Calculated properties

| Formula | Symmetry | Functional | Remark | Magnetic moment [μB per atom] |
|---|---|---|---|---|
| CuZr<sub>2</sub>N<sub>3</sub> | P6<sub>3</sub>/mcm, No. 193 | DFT (r2SCAN) | - | 0.00 |
| PaMn<sub>2</sub>Al<sub>2</sub> | I4/mmm, No. 139 | DFT (r2SCAN) | - | 0.00 |
| BP3N6 | C2 | DFT (r2SCAN) | - | 0.00 |
| RhMo<sub>2</sub>Te<sub>4</sub> | P-1, No. 2 | HSE06+D3 | - | 0.00 |
| CaNiMoO<sub>6</sub> | P-6c2, No. 188 | r²SCAN+U | - | 0.00 |
| Ag<sub>3</sub>ZnO<sub>2</sub> | P-3m1, No. 164 | DFT (r2SCAN) | the magnetic order is undecided | 0.04 |
| GeTcO<sub>4</sub> | Cmmm, No. 65 | r²SCANh | - | 0.00 |
| MnSiO<sub>3</sub> | C2/c, No. 15 | r²SCAN+U | - | 0.00 |
| FeIr<sub>4</sub>Al<sub>2</sub>B | Amm2, No. 38 | DFT (r2SCAN) | the magnetic order is undecided | 0.53 |
| Cs3RbPb2Sn2 | P23 | r²SCAN+rVV10 | - | 0.00 |
| Sc<sub>2</sub>TiAl | Pbcm, No. 57 | DFT (r2SCAN) | - | 0.00 |
| LiNbVMoB6 | Pnma | DFT (r2SCAN) | - | 0.00 |